Computed values

Calculations on monoclinic Sc4Ni6SnGe3 (Pm) (external pressure of 1.5 GPa) with DFT-r2SCAN yield a density of states within about 0.4 eV of the Fermi level of 0.621 states/eV per atom. Calculations on orthorhombic Sr2Bi2O7 (Imma) with DFT-r2SCAN yield an electron effective mass of 0.29 electron masses. With optB88-vdW, we obtain for ZnBi2 (P-3m1) a mean Fermi velocity of 6.993 10⁵ m/s. With PET-MAD-S 1.6 (machine-learned potential), we obtain for cubic Cd3PbSe4 (Pm-3m) a volume of 24.7 Å³ per atom.